| formula | symmetry | functional | result |
|---|---|---|---|
| rhombohedral Fr2NaRh3F12 | R-3m, rhombohedral | DFT (r2SCAN) | m* of holes parallel to the (001) plane 5.9 mₑ |
| BaSrLaNbO6 | P222 | DFT (r2SCAN) | electron density-of-states effective mass 2.0 mₑ; N_c at 300 K 7.3e+19 per cm³; energy of the next conduction band above the lowest one 0.01 eV; hole effective mass 6.0 mₑ; density-of-states mass m_d* for holes 9.2 mₑ; VB effective density of states at 300 K 7e+20 per cm³ |